Calculated properties

Zn replacing Si near the interface of an amorphous SiO2 layer on amorphous InGaZnO4 (distance to interface 1 = 2.3 Å, in a-SiO2, O coordination number 4) was studied in HSE06 (remark: one site in one model; one charge is only metastable; this method missed its lab check), where its thermodynamic transition level ε(-1/-2) relative to the valence band maximum of amorphous InGaZnO4 equals 2.74 eV, its CTL (-1/-2) depth below the a-InGaZnO4 CBM equals -0.11 eV, its thermodynamic transition level ε(-1/-2) relative to the valence band maximum of amorphous SiO2 equals 3.27 eV and its CTL (-1/-2) depth below the a-SiO2 CBM equals 4.20 eV. Within r²SCAN, an added boron atom in amorphous TiSi (multi-cell average, minimum-energy site) (remark: a learned potential made the glass) is found to have a B–host nearest-neighbor distance of 2.06 Å and a coordination of B of 8.3. Within HSE06, H replacing O in the TiN(001) / a-Ta2O5 / TiN(001) stack with 5.2 O atoms per nm² in excess (2.3 Å from the outermost electrode layer at interface 1, site with 1 Ta + 1 Ti nearest neighbours, areal density 8.6×10¹³ cm⁻²) (remark: one site in one model; the defect moves or rebonds away from this site; includes a wider rearrangement of the stack; only its sign was checked against measurements) is found to have a shift in electron barrier height (positive if the EWF increases) of -0.18 eV. the reaction Hf(N(CH3)2)3Cp(NH)* → Hf(HN(CH3)2)(N(CH3)2)2CpN* on Hf/N-terminated HfN(100) was studied in rev-vdW-DF2 (remark: this method missed its lab check), where its activation energy from the adsorbed reactant equals 2.80 eV. An O atom (bonded to 4 Zn; 3.47 Å from the defect) at an O vacancy (charge +2; the missing O was bonded to 4 Zn; nearest metals Zn at 1.8 Å, Zn at 1.9 Å, Zn at 2.0 Å, Zn at 2.1 Å and Zn at 3.0 Å) in amorphous In-Zn-O with In:Zn = 1:3 was studied in LAK on r2SCAN geometries (remark: such values missed their lab check; a learned potential made the glass), where its ¹⁷O quadrupole coupling C_Q (eQV_zz/h) equals 2.63 MHz. Within HISS, defect complex of C_O and H near the interface of amorphous Al2O3 on amorphous InGa3Zn2O8 (1.8 Å into the a-InGa3Zn2O8 from interface 1) (remark: one site in one model; a metastable level in HSE06; the glass itself may hold the carrier; the passivant doesn't stay bonded at the defect; includes a wider rearrangement of the stack; an unsure charge correction; its depth differs with its charge; the same calculation in HSE06 missed its lab check) is found to have a thermodynamic transition level ε(+4/+3) relative to the valence band maximum of amorphous InGa3Zn2O8 of 2.84 eV. Within TASK on r2SCAN geometries, cubic ZnS (F-43m) doped with I on 1.56% of the S sites (4.0×10²⁰ cm⁻³) (periodically repeated neutral dopants, lattice constants fixed at the undoped r2SCAN values, no SOC) (remark: the same calculation in HSE06 missed its lab check) is found to have a calculated E_g(doped) − E_g(undoped), taken between host-like band edges of -0.043 eV. the reactant complex of the gas-phase ligand exchange ScCp2Cl + Si2H6 → ScHCp2 + SiH3SiH2Cl (singlet) was studied in ωB97X-D3(BJ), where its entropy minus the summed entropies of the isolated reactants, all at 1 bar and 298 K equals -176.2 J/(mol K), its Sc–Si bond length (additional bond between the reactants) equals 3.31 Å, its Sc-Si Mayer bond order (extra bond between the reactants) equals 0.15 and its Hirshfeld partial charge summed over the first reactant's atoms equals -0.02 e.